{"formula": "RaCaGe", "sg": "P4/nmm, No. 129", "xc": "DFT-r2SCAN", "hole mass (in the ab plane) [m_e]": 0.80, "hole mass (along c) [m_e]": 2.6}
{"formula": "Hf(P2S6)2", "sg": "I41/a", "xc": "DFT-r2SCAN", "hole mass (in the ab plane) [m_e]": 11, "hole mass (along c) [m_e]": 0.72}